c-Si, Sn_Si–Si_i pair, charge +1, spin 1/2, about Cs symmetry, nucleus: Si with 6 Si at 2.43 to 2.77 Å and 1 Sn at 2.68 Å, part of the defect and with the most spin; DD-PBE0 on HSE06 geometries (remark: this charge is never the stable one; the isotropic part lacks core polarization); isotropic HFCC of ²⁹Si -57.8 MHz; axial component b of the ²⁹Si hyperfine tensor (A∥ = a + 2b) -24.7 MHz